| crystal | symmetry | theory | remark | result |
|---|---|---|---|---|
| SrCaMg2Sn2 intermetallic | P3m1 | r2SCAN + SOC | The undoped crystal's own electrons and holes change the coefficient by 10 μV/K or more up to 10²⁰ per cm³ at 300 K, up to 10²⁰ at 600 K and up to 10²⁰ at 900 K, and the second set's often at heavier doping and lower temperature too. Those values, of which some even have their sign reversed, hang on the overlap, and on giving electrons and holes the same relaxation time. r2SCAN can close a real gap. HSE06 gives these bands no gap | undoped conductivity over relaxation time (300 K) 31 ×10¹⁸ per Ω m s; undoped conductivity over relaxation time (600 K) 33 ×10¹⁸ per Ω m s; undoped conductivity over relaxation time (900 K) 37 ×10¹⁸ per Ω m s |
| BaSi2O5 (barium disilicate) | C2/c | DFT (r2SCAN) | - | mean on site force constant (Ba) 84 N/m; mean on site force constant (Si) 773 N/m; mean on site force constant (O) 345 N/m |